Crystal  Space group  Case  Theory  Remark  Result
AgInTe2O8  C2/m  -  MACE-MPA-0 (machine-learned potential)  without LO-TO splitting  top zone-centre optical mode 760 cm-1
ordered Ba$_{0.5}$Ca$_{0.5}$O$_{2}$  Cmmm, #65  -  DFT-HSE06  -  calculated bandgap 4.3 eV
AsGeMgP  I2$_{1}$2$_{1}$2$_{1}$, #24  -  DFT-HSE06  -  calculated bandgap 2.0 eV
La6Cd3In  Pmm2  on the lattice of La6Tl3In  DFT-HSE06  doubtful: it relaxed to a cell whose proportions differ from the given one's by over 8%  calculated bandgap 0.0 eV
zirconium gallium carbide Zr$_{2}$GaC  R3m, #160  -  DFT-r2SCAN  -  DOS within ~0.2 eV of E$_{F}$ 0.311 states/eV per atom; average Fermi velocity 5.306 10⁵ m/s; Drude plasma energy ħω_p averaged over directions 3.932 eV; Drude plasma frequency for light polarized in the basal plane 4.642 eV; c-axis unscreened plasma energy 1.814 eV; orientation-averaged ρλ product 19.44 10⁻¹⁶ Ω m²
lithium calcium silver bromide LiCa$_{2}$AgBr$_{6}$  R3, #146  -  PET-OMat-S (machine-learned potential)  -  softest optical mode frequency at q = 0 (negative if unstable) 37.99 cm-1
AsCaCdSbSr  Cmc2$_{1}$, #36  -  MS1  -  volume per atom 30 Å^3/atom
Cd$_{2}$O$_{6}$PY  R-3, #148  -  AM05  -  calculated bandgap 2.0 eV
CuNi3  Fmmm  -  SevenNet-l3i5 (machine-learned potential)  -  highest phonon frequency at q = 0 for the cell used in the calculation 287.6 cm-1
intermetallic Mg$_{6}$NbV$_{2}$Pb$_{3}$  C2/m, #12  -  r2SCAN+rVV10  -  DOS within ~0.4 eV of E$_{F}$ 0.384 states/eV per atom; electron spin polarization in an energy window around E$_{F}$ 3.21 %; max. atomic spin moment m$_{s}$ 2.727 Bohr magnetons
TiGa  Cmcm  -  PBEsol+DMFT  -  largest lasting magnetic moment of any d shell in the paramagnetic regime 0.166 Bohr magnetons; largest instantaneous d-shell moment m$_{inst}$ 1.656 Bohr magnetons; quasiparticle mass enhancement 1.204
ordered Sb$_{2}$S$_{1.5}$Se$_{0.5}$Te  R3m, #160  +5.4% [11-20]/[1-100] shear strain  N12-SX  -  calculated minimum direct energy gap 0.412 eV